Computed values

A N interstitial defect (Nᵢ) in zircon-type hafnium silicate (in the energetically most favorable arrangement on its migration route) was studied in DFT (PBEsol) (remark: not checked against measurements), where its lowest diagonal component of the elastic dipole tensor in its principal axes, for charge state +3 and a Fermi level at the valence band edge (positive if it swells the crystal) equals 2.3 eV, its intermediate principal double-force moment of the defect (elastic dipole, positive = expansive), charge +3, Fermi level at the top of the valence band equals 13.0 eV and its largest elastic dipole eigenvalue at charge +3, Fermi energy at the valence-band maximum (positive if the lattice expands) equals 18.7 eV.